First-principles data

Within GGA-PBEsol, Ti$_3$Au$_4$ (100) [I4/mmm] (6.7 Å film) is found to have a specific surface energy of 2.08 J m-2.
InGaPSb (100) [Pmm2] (14.7 Å film) was studied in SOGGA (remark: doubtful: it includes the strain energy of another functional's geometry), where its specific surface energy equals 0.42 J m-2.
The (010) surface of Ca2Mg3Au2Ga [Cm] (10.9 Å film) was studied in SOGGA (remark: doubtful: it includes the strain energy of another functional's geometry), where its specific surface energy equals 1.00 J m-2.
Within HSE12, the (100) surface of Pd5Sn [C2/m] (12.4 Å film) (remark: doubtful: it includes the strain energy of another functional's geometry) is found to have a specific surface energy of 1.41 J m-2.
The (110) surface of SrCa4S5 [C2/m] (11.4 Å film) was studied in HISS (remark: doubtful: it includes the strain energy of another functional's geometry), where its specific surface energy equals 1.13 J m-2.
Within r2SCAN+rVV10, ordered MoGe$_{0.5}$Si$_{1.5}$ (110) [P4mm] (9.1 Å film) (remark: doubtful: it includes the strain energy of another functional's geometry) is found to have a specific surface energy of 2.40 J m-2.
Within GGA-PBEsol, HfCo$_4$Ge$_6$ (001) [I$\bar{4}$2m] (4.3 Å film) is found to have a specific surface energy of 1.68 J m-2.
The (10-10) surface of La3RhIn3Sn2 [P-62m] (19.9 Å film) was studied in HSE06 (remark: doubtful: it includes the strain energy of another functional's geometry), where its specific surface energy equals 0.81 J m-2.
Within GGA-PBEsol, the (100) surface of CsSbF4 [C2] (3.8 Å film) is found to have a specific surface energy of 0.11 J m-2.
Within r²SCAN, Ba$_2$SbSnP (010) [P2$_1$/m] (9.2 Å film) is found to have a specific surface energy of 0.45 J m-2.
Within r2SCAN+SOC, the (100) surface of BiInSe3 [Pnma] (9.8 Å film) (remark: doubtful: it includes the strain energy of another functional's geometry) is found to have a specific surface energy of 0.29 J m-2.
Mo$_2$RuCu (110) [P4mm] (9.0 Å film) was studied in SOGGA (remark: doubtful: it includes the strain energy of another functional's geometry), where its specific surface energy equals 2.38 J m-2.
SnGeSeTe (010) [Cc] (8.4 Å film) was studied in HSE06 (remark: doubtful: it includes the strain energy of another functional's geometry), where its specific surface energy equals 0.15 J m-2.
Within HISS+SOC, In$_2$SnTeO$_8$ (010) [Cmmm] (10.5 Å film) (remark: doubtful: it includes the strain energy of another functional's geometry) is found to have a specific surface energy of 0.66 J m-2.
The (100) surface of Ga2Al3O8 [C2/m] (4.5 Å film) was studied in MACE-MPA-0 (machine-learned potential), where its specific surface energy equals 0.96 J m-2.
As measured, SiO2 (amorphous) has a mean surface energy of 0.26 J/m² (296 K, total surface energy (enthalpy), heat of solution). alpha-cristobalite SiO$_2$ (001) (8.8 Å film) was studied in HSE06, where its specific surface energy equals 2.14 J m-2.